Computed values

r²SCAN+rVV10 predicts that the reaction [C6H6N]* + HfCp2Cl2 → Cl* + [C6H6N]Hf(C5H5)2Cl (HfCp2Cl2 = dichlorobis(cyclopentadienyl)hafnium) at a full inhibitor layer of aniline (bound by aniline → C6H6N* + ½ H2; 5.4 per nm²), less one molecule per cell, on pristine Cu(111) (1.48 nm² cell) (remark: a surface atom is drawn up, over an unknown barrier; an inhibitor lifts off the surface, over an unknown barrier; an unconfirmed saddle) has a Bader partial charge on the reacting Cu atom in the transition-state structure of 0.63 e, a Bader partial charge on the reacting N atom in the transition-state structure of -1.26 e, a Bader partial charge on the reacting Hf atom in the transition-state structure of 2.26 e and a Bader partial charge on the reacting Cl atom in the transition-state structure of -0.67 e.